First-principles data

We ran r2SCAN meta-GGA on La2Pd5Pt5 (Pmmm) and found that its mean Bader charge (La) is 1.77 e, its mean Bader charge (Pd) is -0.23 e and its mean Bader charge (Pt) is -0.48 e.

When NaBaCe2(CO3)4F (P63/mmc) is calculated with r2SCAN+U, the mean Bader charge (Na) is 0.90 e, the mean Bader charge (Ba) is 1.70 e, the mean Bader charge (Ce) is 2.30 e, the mean Bader charge (C) is 2.36 e, the mean Bader charge (O) is -1.32 e and the mean Bader charge (F) is -0.81 e.

We ran r2SCAN+rVV10 on AgHgIS (Pmma, orthorhombic) and found that its mean Bader charge (Ag) is 0.41 e, its mean Bader charge (Hg) is 0.55 e, its mean Bader charge (S) is -0.52 e and its mean Bader charge (I) is -0.43 e.

We ran r2SCAN+U on BaBr6PuRb (P-31c, trigonal) and found that its mean Bader charge (Rb) is 0.88 e, its mean Bader charge (Ba) is 1.59 e, its mean Bader charge (Pu) is 1.96 e and its mean Bader charge (Br) is -0.74 e.